Simulation summary

Compound, Case, Theory, Remark, Result
*C2H4 + *O → *CH2CH + *OH on W(110), -, r²SCAN+rVV10//rev-vdW-DF2, not checked against measurements, reaction energy with each species adsorbed separately 0.66 eV
"Mo(110), with half a layer of O in threefold hollows (2×1)", "reaction Ru(dmbd)(CO)3 → Ru(dmbd)(CO)2* + CO* (Ru(dmbd)(CO)3 = tricarbonyl(2,3-dimethylbutadiene)ruthenium), 1.12 nm² cell", rev-vdW-DF2//r²SCAN+rVV10, not checked against measurements; the product is barely a minimum, reaction energy from the separated reactants to the adsorbed products -1.77 eV
the reaction Ru(acac)2(CO)* → Ru(acac)(CO)* + acac* on Ru(0001), acac: acetylacetonate, r²SCAN+rVV10//rev-vdW-DF2, this method puts whole depositions too far uphill, reaction energy with each species adsorbed separately 0.02 eV
AlHBr_ad → AlH_ad + Br_ad on Al-terminated γ-TiAl (110), -, RPBE//rev-vdW-DF2, this method puts whole depositions too far uphill, reaction energy with each species adsorbed separately 0.21 eV
amorphous Al2O3 with 7.2 OH/nm², "reaction OH* + nPrCOOH → C4H7O2* + H2O (nPrCOOH = butanoic acid), 1.11 nm² cell", optB88-vdW//r²SCAN+rVV10, not checked against measurements; one patch of a glass that a learned potential made; other bonds change too; the slab has a lower form, ΔE_rxn (separated reactants → separated products) -0.80 eV; desorption energy of the gaseous by-product 0.34 eV
surface step IrF6* + AlCl3* → IrF5* + AlCl3F* on the Al/Ir-terminated (110) face of IrAl, -, r²SCAN+rVV10//rev-vdW-DF2, this method puts whole depositions too far uphill; the surface itself rearranges, reaction energy with each species adsorbed separately -2.38 eV
"Cu (111), bare", "reaction MoCp2H2 → MoH2(C5H5)* + C5H5* (MoCp2H2 = bis(cyclopentadienyl)dihydridomolybdenum), 0.88 nm² cell", RPBE//r²SCAN+rVV10, not checked against measurements, "reaction energy before product desorption, relative to the separated reactants, with the surface annealed 1.35 eV"
amorphous SiO2 with 4.1 OH/nm², "reaction O-H* + MoO2Cl2 → O-MoO2Cl* + HCl at a full inhibitor layer of butylphosphonic acid (bound by BuPO3H2 + OH* → PC4H10O3* + H2O; 3.4 per nm²), 1.45 nm² cell", r²SCAN+rVV10, not checked against measurements; one patch of a glass that a learned potential made; the separated products may be too high; the slab has a lower form, ΔE_rxn (separated reactants → separated products) 0.91 eV
pristine rutile TiO2(110), "etch step *OH + *OH → *O + H2O(g) (H2O forming from OH and a neighbouring OH; once the site has reacted with 2 HBr), 1.15 nm² cell", RPBE//r²SCAN+rVV10, not checked against measurements; other bonds change too; sensitive to the slab's thickness; the initial surface may have a lower form, "ΔE to separated products, best site found 0.81 eV"
splitting of adsorbed CH3CCH into adsorbed CH3CC and one hydrogen adatom on the silicon-terminated (10-11) plane of hexagonal MoSi2, -, rev-vdW-DF2, not checked against measurements, reaction energy with each species adsorbed separately 0.22 eV
reaction TiCpCl2* + AlH3Cl* → TiHCpCl2* + AlH2Cl* on Al-terminated Al3Ti(110), -, RPBE//rev-vdW-DF2, this method puts whole depositions too far uphill, reaction energy with each species adsorbed separately -0.20 eV
*BH3 + *F → *BH2 + *HF on Rh(111), -, rev-vdW-DF2, not checked against measurements, reaction energy with each species adsorbed separately 0.09 eV
the reaction SiBrI2* → SiI2* + Br* on Si-terminated Mo3Si(110), -, rev-vdW-DF2, not checked against measurements, reaction energy with each species adsorbed separately 0.05 eV
"amorphous Si3N4 film surface with NH2 and NH site densities of 4.3 and 4.3 nm⁻², respectively", "reaction N-H* + MoO2Cl2 → N-MoO2Cl* + HCl at a full inhibitor layer of dichlorodimethylsilane (bound by SiMe2Cl2 + H* → SiC2H6Cl* + HCl; 2.6 per nm²), less one molecule per cell,, 1.16 nm² cell", r²SCAN+rVV10, not checked against measurements; its edge-sharing tetrahedra may be unusually reactive; one patch of a glass that a learned potential made; the slab has a lower form, ΔE_rxn (separated reactants → separated products) 0.26 eV
amorphous HfO2 with 6.7 OH/nm², "reaction [I]* + HfCp(NMe2)3 → NMe2* + [I]Hf(C5H5)(NMe2)2 (HfCp(NMe2)3 = (cyclopentadienyl)tris(dimethylamido)hafnium) at a full inhibitor layer of iodoethane (bound by EtI → C2H5* + I*; 1.7 per nm²), 1.19 nm² cell", optB88-vdW//r²SCAN+rVV10, not checked against measurements; one patch of a glass that a learned potential made; other bonds change too, ΔE_rxn (separated reactants → separated products) -0.89 eV
*CH3N(C)CH2CNCH2 + *O → *CH3N(C)CH2CNCH + *OH on Ni(111), -, RPBE//rev-vdW-DF2, not checked against measurements, reaction energy with each species adsorbed separately 0.16 eV